DFT results

DFT-LDA run on CTe2 in P4_12_12, no. 92, at 2 GPa (remark: doubtful: it includes the strain energy of another functional's geometry) finished: H − H(P42/mnm) = -361.4 meV atom⁻¹
DFT-LDA run on S in P41212, at 4 GPa (remark: doubtful: it includes the strain energy of another functional's geometry) finished: H − H(P42/mnm) = -7.40 meV atom⁻¹
rVV10 run on CSe2 in Pa-3, at 4 GPa finished: H − H(P42/mnm) = -14.18 meV atom⁻¹
DFT-LDA run on In3Rh in Pnma, no. 62, at 4 GPa (remark: doubtful: it includes the strain energy of another functional's geometry) finished: H − H(P42/mnm) = -30.64 meV atom⁻¹